Crystal & Symmetry & Case & Functional & Directional harmonic mean hole mass ⟨1/mh*⟩⁻¹ [m0] & E_strain [meV per atom] & Longitudinal stress in uniaxial tension (+) or compression (−) [GPa] \\
\hline
PbSbS2Br & C2/m & +2% strain along the [100] axis, no transverse cell relaxation & WC & 0.932 & 1.781 & 0.995 \\